DFT results

compound & space group & system & theory & remark & result \\
\hline
Co4 Ga1 Ru3 & P4/mmm & - & PBEsol+DMFT & - & highest long-lived on-site d-electron moment in the paramagnetic (PM) phase 0.363 μ_B; largest instantaneous d-electron local moment 1.559 μ_B; mass enhancement factor 1.536 \\
As3 Ir4 La2 Mn1 & P$\bar{4}$m2 & - & PBEsol+DMFT & not the ground state & highest long-lived on-site d-electron moment in the paramagnetic (PM) phase 3.050 μ_B; largest instantaneous d-electron local moment 3.320 μ_B \\
Co5 Fe6 Ni1 & Immm & - & PBEsol+DMFT & - & highest long-lived on-site d-electron moment in the paramagnetic (PM) phase 2.319 μ_B; largest instantaneous d-electron local moment 2.619 μ_B \\
TiNi7 & P-6m2 & - & PBEsol+DMFT & - & highest long-lived on-site d-electron moment in the paramagnetic (PM) phase 0.259 μ_B; largest instantaneous d-electron local moment 1.615 μ_B; mass enhancement factor 1.813 \\
Al2 Co4 Cu1 Rh1 & Cmmm & - & PBEsol+DMFT & - & highest long-lived on-site d-electron moment in the paramagnetic (PM) phase 0.514 μ_B; largest instantaneous d-electron local moment 1.491 μ_B; mass enhancement factor 1.852 \\
PdTa2O6 & P42/mnm & on the lattice of NiTa2O6 & PBEsol+DMFT & - & highest long-lived on-site d-electron moment in the paramagnetic (PM) phase 1.535 μ_B; largest instantaneous d-electron local moment 1.671 μ_B \\
LaFe2Ga & P63/mmc & - & PBEsol+DMFT & - & highest long-lived on-site d-electron moment in the paramagnetic (PM) phase 0.977 μ_B; largest instantaneous d-electron local moment 1.997 μ_B; mass enhancement factor 2.409 \\
D022 NbPd$_3$ & I4/mmm & +3% biaxial strain in the (110) plane & PBEsol+DMFT & - & highest long-lived on-site d-electron moment in the paramagnetic (PM) phase 0.181 μ_B; largest instantaneous d-electron local moment 1.783 μ_B; mass enhancement factor 1.159 \\
Cr1 Ir4 Ta8 V3 & Pm$\bar{3}$m & - & PBEsol+DMFT & - & highest long-lived on-site d-electron moment in the paramagnetic (PM) phase 0.118 μ_B; largest instantaneous d-electron local moment 1.756 μ_B; mass enhancement factor 1.058 \\
Fe1 In1 La2 & P4/mmm & - & PBEsol+DMFT & - & highest long-lived on-site d-electron moment in the paramagnetic (PM) phase 1.252 μ_B; largest instantaneous d-electron local moment 2.117 μ_B; mass enhancement factor 1.943 \\
C4 Mo1 W2 Zr1 & C2/m & - & PBEsol+DMFT & - & highest long-lived on-site d-electron moment in the paramagnetic (PM) phase 0.143 μ_B; largest instantaneous d-electron local moment 1.737 μ_B; mass enhancement factor 1.052 \\
Co3 Ga2 Mn1 & P$\bar{3}$m1 & at 1.5 GPa & PBEsol+DMFT & - & highest long-lived on-site d-electron moment in the paramagnetic (PM) phase 3.350 μ_B; largest instantaneous d-electron local moment 3.548 μ_B \\
epsilon-TiO & - & - & PBEsol+DMFT & - & highest long-lived on-site d-electron moment in the paramagnetic (PM) phase 0.083 μ_B; largest instantaneous d-electron local moment 1.474 μ_B; mass enhancement factor 1.220 \\
Cr6 Fe1 Pt5 & Immm & - & PBEsol+DMFT & - & highest long-lived on-site d-electron moment in the paramagnetic (PM) phase 1.142 μ_B; largest instantaneous d-electron local moment 2.378 μ_B; mass enhancement factor 2.036 \\
Cd3 Cr1 & Pm$\bar{3}$m & - & PBEsol+DMFT & not the ground state & highest long-lived on-site d-electron moment in the paramagnetic (PM) phase 4.089 μ_B; largest instantaneous d-electron local moment 4.186 μ_B \\
Co6 Ni1 Pt1 & C2/m & -1.2% uniaxial strain along [100] & PBEsol+DMFT & - & highest long-lived on-site d-electron moment in the paramagnetic (PM) phase 0.894 μ_B; largest instantaneous d-electron local moment 1.654 μ_B; mass enhancement factor 2.341 \\